DFT (r2SCAN) gives interstitial O at the Σ27 35.4° asymmetric GB (1 -4 1)/(-11 -4 5) in fcc Cu (site ranked 30 of 91 from the most stable by a learned potential, 1.23 solute atoms per nm²) (remark: not checked against measurements) an impurity segregation energy from the most stable site in the copper bulk (negative if the impurity is bound) of -0.84 eV.